{"compound": "Ga7AlAs7Sb", "space_group": "R3m", "system": "neutral Al interstitial, 48-atom cell, from the pure elements", "method": "r2SCAN+rVV10", "remark": "doubtful: it includes the strain energy of another functional's geometry", "defect formation enthalpy ΔH_f [eV]": 2.35}
{"compound": "Ge₄Si₃", "space_group": "Cm", "system": "Liᵢ× center, in the germanium-rich limit, using a cell of 42 atoms", "method": "r2SCAN-L", "remark": "doubtful: it includes the strain energy of another functional's geometry", "defect formation enthalpy ΔH_f [eV]": 0.52}
{"compound": "Yb2SnGe2", "space_group": "P4/mbm", "system": "neutral Ge-on-Sn antisite, 30-atom cell, from the pure elements", "method": "PBEsol", "defect formation enthalpy ΔH_f [eV]": 0.27}
{"compound": "Al₂GaInN₄", "space_group": "P-42c", "system": "Va_Al× center (site 1 of 2), relative to the pure elements, supercell of 32 atoms", "method": "HSE06", "remark": "doubtful: it includes the strain energy of another functional's geometry", "defect formation enthalpy ΔH_f [eV]": 9.63}
{"compound": "Rh₃Lu₅", "space_group": "P6₃/mcm", "system": "Rh_Lu× center (8-fold site), in the rhodium-rich limit, using a cell of 32 atoms", "method": "r²SCAN", "defect formation enthalpy ΔH_f [eV]": -1.37}
{"compound": "ZnCdO₂", "space_group": "I-42d", "system": "Oᵢ× center, relative to the pure elements, supercell of 32 atoms", "method": "HSE06", "remark": "doubtful: it includes the strain energy of another functional's geometry", "defect formation enthalpy ΔH_f [eV]": 1.81}
{"compound": "RhCu7", "space_group": "Fm-3m", "system": "neutral Cu-on-Rh antisite, 32-atom cell, Rh-rich", "method": "SevenNet-l3i5 (machine-learned potential)", "defect formation enthalpy ΔH_f [eV]": 0.01}
{"compound": "Ag₂Te₂Se", "space_group": "P-1", "system": "Va_Te× center (3-fold site), relative to the pure elements, supercell of 30 atoms", "method": "HSE06", "remark": "doubtful: it includes the strain energy of another functional's geometry", "defect formation enthalpy ΔH_f [eV]": 0.55}
{"compound": "InSc₅YN₇", "space_group": "Cm", "system": "Va_N× center (site 2 of 7), relative to the pure elements, supercell of 28 atoms", "method": "PBEsol", "defect formation enthalpy ΔH_f [eV]": 2.71}
{"compound": "Zn₆S₅Se", "space_group": "P31m", "system": "Va_Zn× center (site 1 of 3), relative to the pure elements, supercell of 36 atoms", "method": "PBEsol", "defect formation enthalpy ΔH_f [eV]": 4.00}
{"compound": "Fe₂SrPAs", "space_group": "I4mm", "system": "Va_Sr× center, relative to the pure elements, supercell of 25 atoms", "method": "MS-B86bl", "remark": "doubtful: it includes the strain energy of another functional's geometry", "defect formation enthalpy ΔH_f [eV]": 2.83}
{"compound": "Cd₂MgS₃", "space_group": "Cm", "system": "Va_S× center (site 1 of 6), relative to the pure elements, supercell of 36 atoms", "method": "HSE06", "remark": "doubtful: it includes the strain energy of another functional's geometry", "defect formation enthalpy ΔH_f [eV]": 3.89}